First-principles data

| Formula | Case | Method | Remark | ¹⁷O quadrupole coupling C_Q (eQV_zz/h) [MHz] |
|---|---|---|---|---|
| amorphous InGaZnO4 of low density (4.75 g/cm³) | O atom (bonded to 2 In and 1 Zn at 1.90 to 2.11 Å), defect-free, quenched sample 1 | LAK on r2SCAN geometries | such values missed their lab check; a learned potential made the glass | 4.77 |